Computed values

| Crystal | Symmetry | Case | Theory | Result |
|---|---|---|---|---|
| Be₆Co₂FeMnZn₆ | I-42m | - | vdW-DF-cx | N(E) within ~0.4 eV of EF 0.480 states/eV per atom; spin polarization near EF 0.46 %; largest local spin magnetic moment μ_spin 1.898 μ_B |
| MoSi | P2₁3 | bismuth atom occupying a silicon lattice site, with 25% bismuth | DFT-PBEsol | N(E) within ~0.4 eV of EF 0.604 states/eV per atom |